DFT results

Compound  Case  Theory  Remark  Core-electron binding energy shift ΔCEBE of Ga 2p from the Ga mean in the defect-free film [eV]
amorphous InGaZnO₄ with a low mass density of 5.53 g cm⁻³  Ga atom (neighbours O at 1.86, 1.94, 2.02 and 2.07 Å; H at 1.61 Å; nearest metal Ga at 2.76 Å; 1.61 Å from the defect) at interstitial H (charge -1; as H on metal; nearest metals Ga at 1.6 Å, Zn at 1.7 Å, Ga at 3.1 Å, Ga at 3.1 Å and Ga at 3.1 Å)  HSE06 ΔSCF on r2SCAN geometries  not checked against measurements; a learned potential made the glass; usually not the lowest form at this charge; without the cell's charged background, about 0.2 eV higher per unit of positive charge  -0.20